DFT results

Within HSE06, CaSn2S3 (P-3m1) is found to have a theoretical minimum direct band gap of 0.86 eV and a theoretical E_gap with SO coupling of 0.81 eV.

Within r²SCANh, Cu16S16Si8SnTe16Zn7 (P2) is found to have a mean atomic volume of 22.2 Å³/atom.

Within r²SCAN, As4Be4Ge(111) (P-43m) is found to have a surface energy γ of 0.57 J/m2.

Within r²SCAN, La3Ru2Sn3 (C2/m) is found to have a theoretical band gap Eg of 0.00 eV.

Cu21S40Se4W11 (C2) was studied in r²SCAN, where its formation energy per atom equals -0.52 eV per atom.

Al3MoZr2 (P4/mmm) was studied in r²SCAN, where its formation energy per atom equals -0.30 eV per atom.

Within RPBE, CoRe3(0001) (P63/mmc) is found to have a non-dissociative N2 adsorption energy with the RPBE functional of -0.38 eV.

Within r²SCAN, Co16Ni13 (I-43m) is found to have a net spin moment of 1.34 μ_B/atom.

Within HSE06, RhSn10Ge4SbO32 (Cm) is found to have a theoretical E_gap with SO coupling of 1.61 eV, a theoretical density of 6.83 g/cm^3 and an energy relative to the most stable decomposition products of 40 meV/atom.

Within r²SCAN+rVV10, O4Sn2Zr (P21/c) is found to have a net spin moment of 0.00 μ_B/atom.

BeK2O4Ti (I-4) was studied in r²SCAN+rVV10, where its mean atomic volume equals 13.8 Å³/atom.

NaCl-type SeSn was studied in GGA-PBEsol, where its theoretical density equals 6.24 g/cm^3, its energy relative to the most stable decomposition products equals -69 meV/atom and its DOS at the Fermi level equals 0.01 per eV per atom. When SeSn (orthorhombic distorted rock salt, Pnma) is measured, the density is 6.18 g/cm³ (300 K).

Within r²SCAN, Ga2O5Si (Pnnm) is found to have a theoretical density of 4.42 g/cm^3, an energy relative to the most stable decomposition products of 19 meV/atom and a cohesive energy Ec of 5.49 eV per atom.

Within r²SCAN+rVV10, CaLa4O13Si3 (P-3) is found to have a modulus of rigidity of 55 GPa and a Young's modulus (Y) of 144 GPa.

Within r²SCAN+rVV10, chalcopyrite AgGaSe2 is found to have a net spin moment of 0.00 μ_B/atom.

Within r²SCAN, Al2N4Sn3Ti8(001) (Pm) is found to have a surface energy γ of 0.69 J/m2.